DD-PBE0 on HSE06 geometries gives a Mg$_{Al}$-H$_{i}$ pair in 2H-aluminum nitride (charge +1, spin 1/2, about Cs symmetry, nucleus: Al with 4 N at 1.87 to 1.91 Å, 1.91 Å from the atom with the most spin) (remark: the isotropic part lacks core polarization) a ²⁷Al isotropic hyperfine coupling constant of -27.5 MHz and a ²⁷Al anisotropic hyperfine constant b (A∥ = a + 2b) of 1.71 MHz.
PBEsol on HSE06 geometries predicts that a vacancy of O next to interstitial H in θ-Al2O3 [C2/m] (charge 0, spin 1/2, on the O site with 3 Al at a mean 1.79 Å, about Cs symmetry, nucleus: Al with 6 O at 1.85 to 2.00 Å, 3.25 Å from the atom with the most spin, mean of 2 alike) (remark: this charge is never the stable one; the isotropic part lacks core polarization) has a ²⁷Al isotropic hyperfine coupling constant of 21.4 MHz and a ²⁷Al anisotropic hyperfine constant b (A∥ = a + 2b) of 1.20 MHz.